Calculations on wz-Ga0.75Sc0.25N with a cation-site Gd concentration of 4.17% (σ = 0, Ga34Sc12Gd2N48 SQS (one configuration), homogeneous P reversal, wurtzite → h-BN-like → inverted wurtzite) with r²SCAN+rVV10 (remark: 4f levels left out) yield a transition-state cell volume normalised by the number of cation sites of 23.64 Å³, a c/a ratio at the transition state of 1.336 and a calculated energy gap (at the transition state) of 1.83 eV.
With DFT (r2SCAN), we obtain for the antiphase boundary on (110) in ZnTe [F-43m] (with 10×10²⁰ free electrons per cm³) (remark: not checked against measurements) a planar fault energy of 684 mJ/m².
Calculations on gaseous TiBr (name: titanium monobromide) with CCSD(T)//ωB97X-D3(BJ) (remark: not checked against measurements) yield an adiabatic ionization energy (AIE) of 6.98 eV, a vertical first electron affinity of 1.30 eV, an electron affinity (adiabatic) of 1.36 eV and an anion VDE of 1.42 eV.
Calculations on gaseous Ge(OEt)3 (name: triethoxogermanium) with binary-encounter-Bethe (BEB) theory on Hartree-Fock orbitals with an ωB97M-V threshold (remark: not checked against measurements) yield a maximum of the total ionization cross section σ_ion(E) for electron collisions of 22.9 Å² and an incident electron energy at maximum ionization cross section of 82 eV.
With CCSD(T)//ωB97X-D3(BJ), we obtain for the gas-phase ion-pair formation e⁻ + AlCl(OiPr) → AlCl⁻ + OiPr⁺ (rearranged) + e⁻ (remark: not checked against measurements) an E_th (thermochemical, 0 K) of 8.44 eV.
With r²SCAN ΔSCF on r²SCAN+rVV10 geometries, we obtain for a C atom (bonded to 3 H and N; one of 6 alike) of intact adsorbed HfCp(NMe2)3 on pristine NiAl (110) facet (surface coverage 1.08 nm⁻²) (remark: not checked against measurements; the hole is probably overscreened in this small cell) an E_B(C 1s) + Φ(adsorbate-free surface) − E_B(C 1s, C bonded to 3 H and N in gas-phase HfCp(NMe2)3) of -0.14 eV and a final-state (screening) part of the C 1s shift (relative to C bonded to 3 H and N in gaseous HfCp(NMe2)3, after adding the adsorbate-free surface's work function) of -1.86 eV.
With r²SCAN+rVV10, we obtain for wz-AlN:Mg,Ti with 8.33% Mg and 8.33% Ti as percentages of all cation sites ((0001) film, 0% biaxial strain, Al40Mg4Ti4N48 SQS cell, homogeneous polarization switching via the h-BN-like structure) a transition-state cell volume normalised by the number of cation sites of 18.88 Å³, a c/a ratio at the transition state of 1.399 and a calculated energy gap (at the transition state) of 1.32 eV.
With DFT-PBEsol, we obtain for wz-Al0.67Sc0.33N with a cation-site Lu concentration of 4.17% (zero stress, single Al30Sc16Lu2N48 SQS, monodomain state) (remark: not checked against measurements) a stress-form piezoelectric constant (e33) of 2.83 C/m², a stress-form piezoelectric constant (e31) of -0.79 C/m², a stress-form piezoelectric constant (e15) of -0.23 C/m² and an effective e31 of a clamped film of -2.99 C/m².
Calculations on Hf0.5Zr0.5O2 (Pca2₁) doped with Ce at 6.25% of the cation sublattice (σ = 0, Hf15Zr15Ce2O64 SQS (one configuration), monodomain, direction 1 = longest axis, direction 3 = +P defined from the fluorite structure) with DFT-PBEsol (remark: not checked against measurements) yield a stress-form piezoelectric constant (e33) of -1.52 C/m², a stress-form piezoelectric constant (e31) of -1.49 C/m², a stress-form piezoelectric constant (e32) of -1.59 C/m², a stress-form piezoelectric constant (e15) of -0.20 C/m² and a stress-form piezoelectric constant (e24) of 0.72 C/m².
Calculations on 4H-SiC (P63mc) doped with 7.6×10²⁰ cm⁻³ Te (1.56% of the Si sublattice) (neutral dopants periodically arranged on hexagonal sites (4 C neighbors, symmetry 3m), undoped lattice constants from r2SCAN, SOC omitted) with LAK on r²SCAN geometries (remark: not checked against measurements; another form is close in energy, and other methods may prefer it) yield a conduction-band velocity normalised to the undoped value, after correction for supercell folding, at the energy to which one electron per dopant would fill the band of 0.94, a spectral weight retained by the unfolded CB at the energy that one electron per dopant would fill it to of 78 %, a contribution of tellurium orbitals to the conduction band at the hypothetical Fermi surface for one electron per dopant of 6.6 % and a percentage contribution of the replaced atom to the undoped conduction band, at the level it would fill to if each dopant gave one electron of 1.2 %.
With rev-vdW-DF2, we obtain for an ordered monolayer of the phosphonic acid C6H7O3P (R-PO(OH)2 → RPO3H* + H*, R = phenyl, H* on a surface anion) on adsorbate-free Cu2O(111) (3.23 molecules/nm², 1 per cell) (remark: this kind of calculation missed its lab check; a non-stoichiometric surface may be more stable; includes a rearrangement of the surface) a coating thickness t (highest atom of the surface before coating to highest atom of the monolayer, H ignored) of 6.0 Å.
With PBE0-D3(BJ)//ωB97X-D3(BJ), we obtain for gaseous ReO3(OMe) (name: methoxotrioxorhenium) (remark: not checked against measurements) a vertical ionization energy of 11.53 eV, an adiabatic ionization energy (AIE) of 11.08 eV, a vertical first electron affinity of 0.82 eV, an electron affinity (adiabatic) of 1.41 eV and an anion VDE of 2.22 eV.